Compound & Symmetry & Case & Functional & Remark & Result \\
\hline
CoIn$_3$Ni$_2$ & Cmmm, No. 65 & - & DFT-LDA & doubtful: the average over energy may be far from the value at the Fermi level itself, and can even change the other way & electronic density of states near the Fermi level (within about 0.2 eV) 0.582 states/eV per atom \\
ordered Ga$_{0.5}$Al$_{0.5}$N & P3m1, No. 156 & +1% biaxial strain parallel to (0001), zero out-of-plane strain & DFT (PBEsol) & - & strain energy E$_s$ 3.291 meV per atom; ⟨σ$_∥$⟩ (tension positive) 4.722 GPa \\
Zr2GeSiO8 & Pmmm & - & DFT (PBEsol) & - & calculated band gap E$_g$ 1.4 eV \\
MgZn2Se3 & Imm2 & - & SevenNet-l3i5 (machine-learned potential) & - & E$_f$ -0.9 eV atom⁻¹ \\